With HSE06+D3(BJ), we obtain for ZnCu₃O₄ (Pm3̄m) (remark: doubtful: the cell and its end members may not have kept one structure) an energy relative to the composition-weighted average of ZnO and CuO in their Fm3̄m forms of -2.569 meV per atom.